Simulation summary

We ran PET-OMat-S (machine-learned potential) on BaAg2ZnSi (space group Imm2) and found that its volume is 23.4 Å³/atom.
When YNi₄In (space group F4̄3m) is calculated with PET-OMat-S (machine-learned potential), the longitudinal speed of sound in a polycrystal is 4.953 km/s, the transverse speed of sound in a polycrystal is 2.592 km/s and the elastic Debye temperature is 353.9 K.
When OsRuN₄ (space group Pmn2₁) (m/n superlattice, m = 2, n = 2) is calculated with PBEsol+SOC, the density of states within about 0.4 eV of the Fermi level is 0.448 states/eV per atom.
When Y3Ru2Zn (space group P4/mmm) is calculated with GGA-PBEsol (remark: doubtful: the average over energy may be far from the value at the Fermi level itself, and can even change the other way), the density of states within about 0.4 eV of the Fermi level is 0.625 states/eV per atom.
When Ti₂Al₃Pt₃ (space group R3̄m) (m/n superlattice, m = 2, n = 2) is calculated with EAM (force field), the volume is 16.0 Å³/atom.
When V2CoNiSi2 (space group P-6m2) (1 + 1 superlattice) is calculated with GGA-PBEsol, the density of states within about 0.4 eV of the Fermi level is 1.004 states/eV per atom.
We ran vdW-DF-C09 on Mo2W2Ir2PtAg (space group Pmm2) (1 + 1 superlattice) (remark: doubtful: it includes the strain energy of another functional's geometry) and found that its formation energy is -0.09 eV/atom.
When LaAuAlGa₂ (space group Imm2) is calculated with MACE-MPA-0 (machine-learned potential), the bulk modulus is 78 GPa.
We ran PBEsol+SOC on Gd₂SbO₂ (space group I4/mmm) and found that its computed band gap is 0.00 eV.
When MoWIrPt₅ (space group Cm) (m/n superlattice, m = 2, n = 2) is calculated with TASK, the density of states within about 0.4 eV of the Fermi level is 0.681 states/eV per atom.
We ran r²SCAN on Ag₂Sb₂TeSe (space group Pmc2₁) (m/n superlattice, m = 1, n = 1) and found that its volume is 31.3 Å³/atom.
When Pt₂Pd₂SiGe (space group P4mm) (m/n superlattice, m = 1, n = 1) is calculated with GGA-PBEsol, the volume is 15.2 Å³/atom.
When PbGe₅ (space group P2₁/m) is calculated with r²SCAN, the lattice constant a is 7.262 Å, the lattice constant b is 4.155 Å, the lattice constant c is 10.19 Å, the density is 6.163 g/cm³, the mean distance to the nearest neighbour is 2.501 Å and the β of the conventional cell is 90.35 °.
When Hf₄MnFeIr₂ (space group P4/mmm) (m/n superlattice, m = 1, n = 1) is calculated with GGA-PBEsol, the magnetic moment is 0.11 μB/atom.
We ran vdW-DF2 on cubic Laves phase ZrV₂ and found that its formation energy is 0.04 eV/atom.
We ran rev-vdW-DF2 on an isolated sheet of ZrSeHI (180°-twisted bilayer, Se-on-H stacking) and found that its binding energy of the two layers is 0.290 J/m².